Simulation summary

compound, system, theory, remark, result
gas-phase reaction ZnH(OEt) → ZnH(OH) + C2H4, -, ωB97M-V//PBE0-D3(BJ), not checked against measurements, "H_TS − H_reactants at 298 K, single step 252.5 kJ/mol; ΔG^‡ for one step at 298 K, 1 bar 252 kJ/mol; ΔG^‡ for one step at 500 K, 1 bar 251 kJ/mol; ΔG^‡ for one step at 700 K, 1 bar 250 kJ/mol"
gas-phase reaction SiH3N(C(CH3)(NCH3))(CH3) → HMe-amd + SiH2, "HMe-amd: N,N'-dimethylacetamidine", ωB97M(2)//PBE0-D3(BJ), the same calculation in ωB97M-V missed its lab check on main-group barriers; the saddle lies below the separated products, "transition-state enthalpy relative to reactants at 298 K, one step 147.4 kJ/mol"